First-principles data

formula, case, theory, remark, "lowest segregation energy E_seg,min with respect to the most stable solute site in bulk Cu (negative if bound) [eV]"
F at the Σ17 (410)[001] symmetric tilt grain boundary in fcc Cu, solute coverage of 1.26 nm⁻², RPBE, the same calculation in r2SCAN missed its lab check, -1.00